LaPo (Fm-3m) / r2SCAN / computed E_gap 0.0 eV
Na3VO4 (I-42m, #121) / PBEsol / computed E_gap 3.9 eV